Computed values

According to r²SCAN+SOC, MoPt3 in Pm-3m has a near-Fermi-level density of states (DOS, window half-width ≈ 0.2 eV) of 0.725 states/eV per atom, a largest atomic spin magnetic moment of 1.658 Bohr magnetons and a max. abs. orbital moment on a single atom of 0.034 Bohr magnetons.
According to DFT (PBEsol), MgVRu2 in P4/mmm has a near-Fermi-level density of states (DOS, window half-width ≈ 0.2 eV) of 0.676 states/eV per atom, an average electron speed at the Fermi level of 3.800 10⁵ m/s, a shear modulus (VRH average) of 84.24 GPa, a modulus of elasticity (Hill average) of 218.5 GPa, a c11 of 337.6 GPa and a c12 of 139.5 GPa.
At the HSE06 hybrid DFT level, InVO2 in R-3m (+3% shear deformation between [0001] and [1-100]) shows a near-Fermi-level density of states (DOS, window half-width ≈ 0.2 eV) of 0.033 states/eV per atom, a spin polarization near the Fermi level of -24.76 %, a largest atomic spin magnetic moment of 1.668 Bohr magnetons, a strain energy E_s of 1.589 meV/atom and a stress in shear of 1.283 GPa.
At the TM level, SiSn in Amm2 shows a near-Fermi-level density of states (DOS, window half-width ≈ 0.2 eV) of 0.106 states/eV per atom.
At the r²SCAN+SOC level, AuCuIn4 in P4/mmm shows a near-Fermi-level density of states (DOS, window half-width ≈ 0.2 eV) of 0.327 states/eV per atom.
According to HISS+SOC, Ca3AuAl3Ge2 in P-62m has a near-Fermi-level density of states (DOS, window half-width ≈ 0.2 eV) of 0.099 states/eV per atom.
At the r²SCAN+rVV10 level, Sc2O in P6_3mc shows a near-Fermi-level density of states (DOS, window half-width ≈ 0.2 eV) of 0.873 states/eV per atom.
At the HSE06 hybrid DFT level, RuPd2NiGe2 in P-4m2 (+1% [001] uniaxial strain) shows a near-Fermi-level density of states (DOS, window half-width ≈ 0.2 eV) of 0.464 states/eV per atom.
According to HSE06 hybrid DFT, LaNb2Ru3 in P4/mmm (ε_biax = +2.4% in the (100) plane, all other strains zero) has a near-Fermi-level density of states (DOS, window half-width ≈ 0.2 eV) of 0.543 states/eV per atom, a strain energy E_s of 25.82 meV/atom and an average in-plane stress (tensile positive) of 9.047 GPa.
According to vdW-DF2, PtAg3 in Pm-3m (-1% [001] uniaxial strain) has a near-Fermi-level density of states (DOS, window half-width ≈ 0.2 eV) of 0.286 states/eV per atom, an average electron speed at the Fermi level of 9.822 10⁵ m/s, a strain energy E_s of 0.339 meV/atom and a uniaxial stress (tension positive) of -0.464 GPa.
At the HSE06 hybrid DFT level, Ti2Mo2CN3 in Imm2 shows a near-Fermi-level density of states (DOS, window half-width ≈ 0.2 eV) of 0.418 states/eV per atom.
According to MS-B86bl, Ru3Pt in Pm-3m has a near-Fermi-level density of states (DOS, window half-width ≈ 0.2 eV) of 0.939 states/eV per atom and an average electron speed at the Fermi level of 6.282 10⁵ m/s.
At the r2SCAN meta-GGA level, InSnSb2 in Cmmm shows a near-Fermi-level density of states (DOS, window half-width ≈ 0.2 eV) of 0.578 states/eV per atom and an average electron speed at the Fermi level of 8.412 10⁵ m/s.
According to DFT-LDA, Fe3Al2Si in P-3m1 has a near-Fermi-level density of states (DOS, window half-width ≈ 0.2 eV) of 0.889 states/eV per atom, a spin polarization near the Fermi level of -39.68 % and a largest atomic spin magnetic moment of 0.407 Bohr magnetons.
According to HSE06 hybrid DFT, Ta2Nb2CN in Imm2 (fixed Ta2Mo2CN cell) has a near-Fermi-level density of states (DOS, window half-width ≈ 0.2 eV) of 0.591 states/eV per atom.
According to DFT-LDA, LaCuSi in P-6m2 has a near-Fermi-level density of states (DOS, window half-width ≈ 0.2 eV) of 0.726 states/eV per atom and an average electron speed at the Fermi level of 2.803 10⁵ m/s.
At the r2SCAN meta-GGA level, ScAuAg in I4mm shows a near-Fermi-level density of states (DOS, window half-width ≈ 0.2 eV) of 0.350 states/eV per atom, an average electron speed at the Fermi level of 5.715 10⁵ m/s, a directionally averaged bare plasma frequency of 4.476 eV, an ω_p (basal plane) of 4.665 eV, an ω_p ∥ c of 4.072 eV and a directionally averaged resistivity–mean free path product of 16.59 10⁻¹⁶ Ω m².
According to r2SCAN meta-GGA, ScIrGa2 in Cmcm (-1.5% [010] uniaxial strain) has a near-Fermi-level density of states (DOS, window half-width ≈ 0.2 eV) of 0.528 states/eV per atom, a strain energy E_s of 1.784 meV/atom and a uniaxial stress (tension positive) of -2.240 GPa.
At the DFT (PBEsol) level, In4AsP3 in Pm-3m (-2% [110] uniaxial strain) shows a near-Fermi-level density of states (DOS, window half-width ≈ 0.2 eV) of 0.552 states/eV per atom, a strain energy E_s of 2.062 meV/atom and a uniaxial stress (tension positive) of -1.631 GPa.
At the r2SCAN meta-GGA level, TiHfC2 in R-3m (fixed TiVC2 cell) shows a near-Fermi-level density of states (DOS, window half-width ≈ 0.2 eV) of 0.120 states/eV per atom, a directionally averaged bare plasma frequency of 3.857 eV, an ω_p (basal plane) of 3.801 eV, an ω_p ∥ c of 3.967 eV, a directionally averaged resistivity–mean free path product of 25.01 10⁻¹⁶ Ω m² and a basal-plane ρλ of 26.33 10⁻¹⁶ Ω m².
At the DFT (PBEsol) level, VRuO4 in Cmmm (fixed TaRuO4 cell) shows a near-Fermi-level density of states (DOS, window half-width ≈ 0.2 eV) of 0.977 states/eV per atom, a spin polarization near the Fermi level of 46.22 % and a largest atomic spin magnetic moment of 0.574 Bohr magnetons.
According to vdW-DF-C09, Ba4Pt in Pm-3m has a near-Fermi-level density of states (DOS, window half-width ≈ 0.2 eV) of 0.607 states/eV per atom.
According to HSE06 hybrid DFT, LuCuGa in P6_3/mmc has a near-Fermi-level density of states (DOS, window half-width ≈ 0.2 eV) of 0.361 states/eV per atom, a shear modulus (VRH average) of 57.01 GPa, a modulus of elasticity (Hill average) of 140.0 GPa, a ν (Hill average) of 0.228, a longitudinal wave velocity of the polycrystalline aggregate of 4.185 km s⁻¹ and a shear sound speed (polycrystalline) of 2.484 km s⁻¹.
According to DFT-LDA, ZrWIr6 in P4/mmm has a near-Fermi-level density of states (DOS, window half-width ≈ 0.2 eV) of 0.385 states/eV per atom.
According to N12, TiZrW2Si2 in I4mm has a near-Fermi-level density of states (DOS, window half-width ≈ 0.2 eV) of 0.541 states/eV per atom.
According to vdW-DF2, PdSe in P4_2/mmc (P = 3 GPa) has a near-Fermi-level density of states (DOS, window half-width ≈ 0.2 eV) of 0.533 states/eV per atom and an average electron speed at the Fermi level of 2.303 10⁵ m/s.
According to HSEsol, orthorhombic NiGe has a near-Fermi-level density of states (DOS, window half-width ≈ 0.2 eV) of 0.188 states/eV per atom.
According to DFT (PBEsol), NiCuSn4 in P4/mmm has a near-Fermi-level density of states (DOS, window half-width ≈ 0.2 eV) of 0.362 states/eV per atom.
At the GW (G0W0@PBE) level, purple plague (AuAl2) in Fm-3m shows a near-Fermi-level density of states (DOS, window half-width ≈ 0.2 eV) of 0.296 states/eV per atom and an average electron speed at the Fermi level of 11.12 10⁵ m/s.
At the rev-vdW-DF2 level, HfZrInN in P-3m1 shows a near-Fermi-level density of states (DOS, window half-width ≈ 0.2 eV) of 0.384 states/eV per atom.
According to vdW-DF-cx, Ga4AsSb3 in P3m1 has a near-Fermi-level density of states (DOS, window half-width ≈ 0.2 eV) of 0.037 states/eV per atom.
According to r²SCAN+rVV10, La2PdCu in P4/mmm has a near-Fermi-level density of states (DOS, window half-width ≈ 0.2 eV) of 0.845 states/eV per atom and an average electron speed at the Fermi level of 4.452 10⁵ m/s.